Computed values

HgTl₂LiBr₅ (Cmc2₁) was studied in r2SCAN+rVV10, where its Hg quadrupolar coupling magnitude equals 117 MHz and its max. NQR freq. (Hg) equals 61.8 MHz.
Within r2SCAN meta-GGA, OsCoCe (Imma) is found to have an Os quadrupolar coupling magnitude of 498 MHz and a max. NQR freq. (Os) of 256 MHz.